DFT results

PBEsol on HSE06 geometries gives substitutional Co in alpha-Ge (at the measured lattice, charge -2, spin 3/2, about Td symmetry, nucleus: Ge with 4 Ge at 2.44 to 2.46 Å, 10.11 Å from the atom with the most spin, mean of 12 alike) (remark: the isotropic part lacks core polarization) a ⁷³Ge isotropic HF parameter a of -1.75 MHz and a ⁷³Ge axial hyperfine parameter b (defined by A∥ = a + 2b) of -0.08 MHz.